With r2SCAN+rVV10//rev-vdW-DF2, we obtain for the reaction Ru(CH3)Cp(CO)2(g) + 3 N2H4(g) → Ru(s) + 6 HCN(g) + 2 CO(g) + 7 H2(g) (remark: this method missed its lab check, putting depositions too far uphill) an E_elec(products) − E_elec(reactants) of 9.71 eV, a Gibbs free energy change at 200 °C for gaseous reactants and products each at 1 bar of 0.39 eV, a Gibbs free energy change at 300 °C for gaseous reactants and products each at 1 bar of -1.13 eV and a Gibbs free energy change at 400 °C for gaseous reactants and products each at 1 bar of -2.68 eV.